Formula  Symmetry  Case  lab value  Method  Remark  Result
zinc nickel oxide ZnNiO₂  R3̄m  -  -  Boltzmann equation in r²SCAN+U  -  off-diagonal share of the phonon thermal conductivity at 300 K in an r2SCAN+U BTE calculation 2.79 %; average phonon linewidth-to-frequency ratio at 300 K from the Boltzmann transport equation with r2SCAN+U 3.53 %
intermetallic TaMo₃  Pm3̄n  (310) facet  -  DFT (r2SCAN)  -  E_vac − EF 4.21 eV
B2 nickel monoaluminide  Pm3̄m  -  bulk modulus 166 GPa  DFT (PBEsol)  -  incompressibility 174 GPa
C15 Pt₂Sr  -  -  -  DFT (r2SCAN)  -  average volume per atom 19.9 Å^3/atom
gold silicide AuSi  P6₃/mmc  -  -  r²SCAN, from the Fermi surface  -  average plasma frequency ωp 7.43 eV
Nd3Cu3Sb4  I-43d  -  -  DFT (r2SCAN)  -  clamped-ion permittivity ε∞ computed with the r2SCAN functional 23.41
Sc2N  R-3m  -  -  r²SCAN+rVV10  -  principal plasma energy ratio ħω_p,mid/ħω_p,max 1; total solar absorptance of a smooth, flat surface 53 %; luminous transmittance in daylight (10 nm film) 47 %; plasmonic figure of merit −ε′/ε″ at 633 nm 0.00; 633 nm reflectivity 48 %; difference in reflectivity between polarization directions at a wavelength of 633 nm 14 points
manganese niobium chloride MnNbCl₆  R3̄  -  -  derived from Berry phases for the Born charges (r²SCAN+U)  -  largest principal component of the Born dynamical charge on niobium 5.16 e
In₃AgP₂Te₂  P4̄m2  -  -  Boltzmann equation in r²SCAN  -  wave-like tunneling fraction of the lattice thermal conductivity at 300 K from the Boltzmann transport equation with r2SCAN 3.35 %; lattice thermal conductivity anisotropy ratio κ_max/κ_min at 300 K (BTE, r2SCAN) 2.27; 300 K lattice thermal conductivity (LTC) in the lowest-κ direction from r2SCAN Boltzmann transport calculations 1.35 W/m·K; mean fractional phonon linewidth at T = 300 K from r²SCAN Boltzmann transport calculations 2.43 %; average lattice thermal conductivity at 300 K (r2SCAN) 2.5 W/m·K
gallium tin telluride Ga₆SnTe₁₀  C2  -  Ga6SnTe10 (rhombohedral, R32): density 5.68 g/cm³ (X-ray diffraction)  r²SCAN+rVV10  -  ρ 5.58 g cm⁻³; energy above the lowest-energy combination of other phases -5 meV/atom; atomization energy per atom 3.12 eV per atom
SnO2  P3121  -  SnO2 (P42/mnm): band gap 3.6 eV (bulk)  G0W0 with spin-orbit coupling  -  calculated band gap Eg 4.59 eV
LiSnF3  R3m  -  -  the Bethe-Salpeter equation for an X-ray absorption spectrum (on r²SCAN's bands)  -  σ_abs at the first F K-edge XAS peak (BSE) 1.30 Mb
Lu5SbTe5  C2/m  -  -  DFT (r2SCAN)  -  incompressibility 55 GPa
SrBON  R3̄c  -  -  DFT (r2SCAN)  without LO-TO splitting  top zone-centre optical mode 1303 cm-1
YAsTe  Pnma  -  -  DFT (r2SCAN)  -  average volume per atom 25.5 Å^3/atom
intermetallic LaPd₂In₂  P2₁/m  -  -  phonons alone in r²SCAN, at 300 K  -  r2SCAN electron mean free path at 300 K 4.1 nm
NaIn2Ga  Pnma  -  -  r²SCAN+rVV10  -  average volume per atom 23.6 Å^3/atom
iron cobalt germanide Fe₂Co₂Ge  R3̄m  (101̄1) facet  -  DFT (r2SCAN)  -  E_vac − EF 4.47 eV
B19 IrMo  -  -  -  G0W0 from r²SCAN  -  hot-electron lifetime at 2 eV (G0W0) 10.7 fs; hot-electron inelastic mean free path at 2 eV calculated with G0W0 4.2 nm; hot-electron inelastic mean free path at 5 eV calculated with G0W0 1.7 nm; hot-hole lifetime at 2 eV (G0W0) 7.3 fs; G0W0 hole inelastic mean free path at 2 eV 2.7 nm
copper titanium oxide Cu₂Ti₃O₈  C2/m  -  -  r²SCAN+U  -  largest local moment 0.71 μB; magnetic polarization J 0.00 T; magnetic energy difference ΔE = E_other − EFM (lowest-energy other order) -5 meV per magnetic atom
intermetallic Li₃ZnAl₂  I4₁/amd  spin-orbit: if heavy  -  anisotropic Eliashberg theory in r²SCAN  -  Tc (anisotropic Eliashberg, r2SCAN, any SOC correction included) 0.0 K
intermetallic CePtZn  Pnma  (100) facet  -  DFT (r2SCAN)  -  surface energy σ 1.22 J/m2
erbium iron iodide Er₇FeI₁₂  R3̄  -  -  DFT (r2SCAN)  -  heat of formation -1.35 eV per atom
L12 PtNi₃  -  (110) facet  -  DFT (r2SCAN)  -  E_vac − EF 4.58 eV
zincblende gallium(III) antimonide  F4̄3m  -  hole mass 0.4 m_e (approximate), electron mass 0.042 m_e (zincblende, 300 K)  a calculation of effective masses (r²SCAN on HSE06's structure, without spin-orbit coupling)  -  m*_DOS,e 0.03 m₀; valence-band DOS effective mass 0.94 m₀; direction-averaged hole mass 0.28 m₀; minimum interband spacing to the next-higher band over near-edge electron states 2.48 eV; electron effective mass in the lightest direction 0.03 m₀; maximum directional electron effective mass 0.03 m₀
Zn₂Na₂Si₂O₇  Ama2  -  -  MPB, on r²SCAN with the gap of HSE06  -  minimum center-to-center spacing of two waveguides at a wavelength of 1550 nm 5048 nm
Zr₅Si₃N  P6₃/mcm  -  -  G0W0 from r²SCAN  -  hot-electron lifetime at 2 eV (G0W0) 8.1 fs; hot-electron inelastic mean free path at 2 eV calculated with G0W0 2.9 nm; hot-electron inelastic mean free path at 5 eV calculated with G0W0 0.5 nm; hot-hole lifetime at 2 eV (G0W0) 6.9 fs; G0W0 hole inelastic mean free path at 2 eV 1.3 nm
tetragonal silver indium disulfide  -  -  -  HSE06+D3  -  highest Γ-point phonon frequency without LO–TO splitting (HSE06) 346 cm-1; dS/dΩ of the strongest Raman line with ω > 50 cm⁻¹ (HSE06) 2391.0 10⁻⁹ per cm and steradian; fraction of the total integrated Raman intensity in the strongest peak (HSE06) 67 %; HSE06 differential Raman cross section per unit volume summed over all non-LO lines above 50 cm⁻¹ 3586.1 10⁻⁹ per cm and steradian; frequency of the highest-intensity Raman-active mode at the HSE06 level 291 cm-1
titanium molybdenum nitride TiMo₃N₄  Pm3̄m  -  -  DFT (r2SCAN)  -  ρ 8.03 g cm⁻³; energy above the lowest-energy combination of other phases 310 meV/atom; total density of states (TDOS) at EF 0.55 per eV per atom
C54 titanium disilicide  Fddd  spin-orbit: if heavy  -  DFT (r2SCAN)  -  r2SCAN resistivity of a square wire of width 8 nm at 300 K, including any spin-orbit correction 22.4 micro-ohm cm
magnesium thiochromite  C2/m  -  -  DFT (r2SCAN)  -  incompressibility 71 GPa
intermetallic Ba₂PtAl  Amm2  spin-orbit: if heavy  -  Eliashberg theory (on r²SCAN's linear response, with PBEsol's spin-orbit correction)  -  ξ0 (clean limit, r2SCAN + any SOC correction) 171 nm; superconducting gap variation across the Fermi surface (r2SCAN, SOC-corrected where applicable) 48 %; λ × mean-squared phonon energy 89.8 meV²